DFT results

r2SCAN meta-GGA run on melt-quenched amorphous InGaZnO4 (quench rate 3 K/ps), O atom (bonded to 1 In, 1 Ga and 1 Zn; 3.89 Å from the defect) at an O vacancy holding one H (charge +1; as H on metal; the missing O was bonded to 1 In, 1 Ga and 2 Zn; nearest metals Zn at 1.8 Å, In at 2.2 Å, Zn at 2.3 Å, Zn at 3.0 Å and Ga at 3.1 Å) (remark: not checked against measurements; a learned potential made the glass; without the cell's charged background, about 0.2 eV higher per unit of positive charge; with the core hole its sign may differ) finished: initial-state O 1s binding-energy shift (relative to its element's mean in the defect-free film) = -0.32 eV, initial-state O 1s binding-energy shift (relative to the same atom without the defect) = 0.04 eV